Calculated properties

[PET-MAD-S 1.6 (machine-learned potential)] Ba3SrPo4 [Pm-3m]: cell volume per atom = 44.3 Å³ per atom
[DFT-PBEsol] Mg3Hg5S8 [R3m], at 2 GPa: cell volume per atom = 23.6 Å³ per atom